Calculated properties

alpha-cristobalite SiO2 (101) surface, single silanol coverage 4.9 /nm², reaction Fe(CO)5 → Fe(CO)4* + CO (neutral ligand's displacement), lateral cell area of 1.63 nm² | r²SCAN+rVV10 (remark: not checked against measurements) | adsorption energy before reaction (negative if bound): -0.54 eV | reaction energy ΔE, separated reactants → separated products: 1.00 eV | energy of the adsorbed products relative to the separated reactants, before desorption: 0.73 eV | desorption energy of the gas-phase product: 0.27 eV